Computed values

orthorhombic LaAl (space group Cmcm), r2SCAN-relaxed structure, c < b < a by HSE06 + Boltzmann transport with a constant mean free path (remark: the same calculation in r2SCAN missed its lab check; so anisotropic that a polycrystal's value can lie far from the mean) → effective carrier density derived from the magnitude of the averaged Hall coefficient at 295 K 1.12 ×10²² cm⁻³, carrier Hall mobility normalised to a mean free path of 1 nm at 295 K 1.38 cm² V⁻¹ s⁻¹
cleavage of the AsH–Br bond in gas-phase AsHBr by ωB97M-V//ωB97X-D3(BJ) (remark: not checked against measurements) → BDE at 0 K 2.55 eV
Si0.5Ge0.5(100)-(2×1) with the dangling bond of every dimer atom saturated by one H, surface Ge atom (bonded to H and 3 Si; level with the surface's top heavy atom) by HSE06 ΔSCF on r2SCAN+rVV10 geometries (remark: one random arrangement of the alloy; a 3p hole stands in for the 3d one) → Ge 3d5/2 XPS binding energy on the vacuum scale with single-line experimental calibration 33.91 eV, binding energy offset of the germanium 3d5/2 photoemission peak from the substrate's own peak 0.22 eV
electron-induced dipolar dissociation of gaseous SiH3(OCH2CF3) into SiH3⁺ and OCH2CF3⁻ by ωB97M-V//ωB97X-D3(BJ) (remark: not checked against measurements) → thermochemical threshold at 0 K 10.28 eV
LaNi9Si2 (space group I41/amd), r2SCAN structure by LAK + Boltzmann transport with a constant mean free path (remark: not checked against measurements) → transverse orbital magnetoresistance Δρ/ρ at Bλ = 100 T nm (averaged over three axes) 3.2 %, transverse orbital magnetoresistance Δρ/ρ at Bλ = 1000 T nm (averaged over three axes) 64 %, orbital LMR at B × MFP = 100 T nm (mean of three axes) 1.2 %, orbital LMR at B × MFP = 1000 T nm (mean of three axes) 17 %
hexagonal LaRh3Ga2 (space group P6/mmm), r²SCAN geometry by r²SCAN → ρ₀λ product along a (constant mean free path approximation) 23.7 ×10⁻¹⁶ Ω m², product of bulk resistivity and electron mean free path for current along c, with constant mean free path 5.62 ×10⁻¹⁶ Ω m², ρλ product (constant mean free path, from the direction-averaged conductivity) 11.4 ×10⁻¹⁶ Ω m²
InGaZnO4 (R3m) with Y on 25% of the Zn sites (3.1×10²¹ cm⁻³), crystal with Ga and Zn in separate layers, periodic array of neutral dopants, at the undoped r2SCAN lattice, no spin-orbit coupling by r²SCAN (remark: not checked against measurements) → EF − EC 1.926 eV
fluorinated (10-10) facet of wurtzite-phase ZnO carrying 11.9 F per square nanometre, ligand transfer F* + SiCl4 → Cl* + SiFCl3, which hands Cl to a top Zn atom (originally bonded to 4 F and 1 O), surface area of 1.34 nm² per cell by r2SCAN+rVV10 (remark: the surface is metastable, as it has a lower form) → chlorine-zinc distance in the transition-state geometry, for the bond that forms 2.35 Å, silicon-fluorine distance in the transition-state geometry, for the bond that forms 1.74 Å, interatomic Si-Cl distance in the activated complex (bond cleaved by the reaction) 2.40 Å, interatomic F-Zn distance in the activated complex (bond cleaved by the reaction) 2.35 Å, lower limit of the imaginary vibrational frequency at the transition state 71 1/cm
loss of one H atom from adsorbed CH3CHCH to the W(110) surface, leaving CH3CCH* and H* by harmonic transition-state theory on r2SCAN+rVV10//rev-vdW-DF2 (remark: the same calculation in rev-vdW-DF2 missed its lab check on barriers; the saddle is mainly another motion than the bond's breaking) → log10 of the rate constant of the forward reaction in s⁻¹ at 200 °C 12.8, log10 of the rate constant of the forward reaction in s⁻¹ at 300 °C 12.8, log10 of the rate constant of the forward reaction in s⁻¹ at 400 °C 12.7, log10(k_rev/s⁻¹) at 300 °C, per site at unit coverages -1.7
gaseous Ge(SH), name: (sulfanyl)germanium by binary-encounter-Bethe (BEB) theory on Hartree-Fock orbitals with an ωB97M-V threshold (remark: not checked against measurements) → peak electron-impact total ionization cross section (TICS) 8.38 Å², E(σ_max) for electron-impact ionization 53 eV
the reaction IrI* → Ir* + I* on Al/Ir-terminated IrAl(110) by RPBE//rev-vdW-DF2 → barrier height from the adsorbed reactant to the transition state 0.53 eV
the gas-phase ion-pair formation e⁻ + GeF2I2 → GeFI2⁺ + F⁻ + e⁻ by PBE0-D3(BJ)//ωB97X-D3(BJ) (remark: not checked against measurements) → thermochemical threshold at 0 K 9.65 eV